Formula  Case  Theory  Remark  Result
aqueous cleavage of the Si-N bond of Si(OPO(OH)2)(OH)2-NHSiH3 (a cluster model of nitride in phosphoric acid) by water  associative mechanism, in pure water, 3 extra water molecules treated explicitly  B3LYP-D4/C-PCM  this method missed its lab check; ωB97M-V's Si-N barriers are far below those from measured etch rates  Gibbs energy rise at 25 °C (between the two points that set ωB97M-V's barrier) 41.4 kJ/mol
bare a-InGaZnO4 surface  surface O atom (bonded to Ga and In, and to In of the adsorbate; 0.8 Å below the adsorbate-free surface's top heavy atom) beside reacted (3-dimethylaminopropyl)dimethylindium (split into C6H15InN (on O) and CH3 (on In)), at a coverage of 0.86/nm²  r2SCAN on r2SCAN+rVV10 geometries  one small patch, and a learned potential made the glass; other products may be lower  Bader charge of O (ground state) -1.29 e; Bader charge of O (with the core hole, counting its charge) -0.79 e
unimolecular decomposition of CH2Br2(g) to CHBr2(g) and H(g)  -  ωB97M-V//ωB97X-D3(BJ)  not checked against measurements  bond dissociation energy at 0 K 4.13 eV
splitting of surface-bound Si3H8 into surface-bound SiH3SiH2SiH2 and H on the Ni/Si-terminated (111) face of NiSi already carrying 2.6 adsorbed silicon atoms per square nanometer  in-plane cell area 1.16 nm²  rev-vdW-DF2  not checked against measurements  reaction energy (each species adsorbed separately) -0.79 eV
fragmentation of gas-phase ZnH(SiH3)⁺ to SiH3⁺ and neutral ZnH  -  ωB97M-V//ωB97X-D3(BJ)  not checked against measurements  dissociation energy at 0 K 1.88 eV
gas-phase reaction Mn(MeCp)2 → Mn(MeCp) + MeCp  -  ωB97M(2)//PBE0-D3(BJ)  not checked against measurements; far from the other functionals; a ground state's spin is unsure  bond dissociation enthalpy at 298 K 400.9 kJ/mol
first transition state in the aqueous cleavage of the Si-H bond of SiHF2-H by water  3 further explicit waters, in pure water, associative path; at this point: Si-O forms and H transfer  ωB97M-V/SMD//B3LYP-D4  -  Si-H Wiberg bond order (bond to the leaving group) 0.85; intrinsic atomic orbital charge on the central Si 1.47 e; intrinsic atomic orbital charge on the leaving H -0.24 e; Si-O Wiberg bond order (forming bond) 0.41
amorphous In-Ga-Zn oxide (In:Ga:Zn = 1:1:4)  O atom (bonded to 1 In and 3 Zn; 2.67 Å from the defect) (the lower in coupling of 2 such) at an O vacancy holding one H (charge -1; as H on metal; the missing O was bonded to 4 Zn; nearest metals Zn at 1.5 Å, Zn at 1.7 Å, In at 2.1 Å, Zn at 2.7 Å and Zn at 3.3 Å)  r2SCAN  such values missed their lab check; a learned potential made the glass; it may ionize in a larger cell; metals trap two of the electrons, and in HSE06 such forms are almost never as stable as charge +1  quadrupole coupling C_Q of ¹⁷O 1.59 MHz; field-gradient asymmetry η 0.74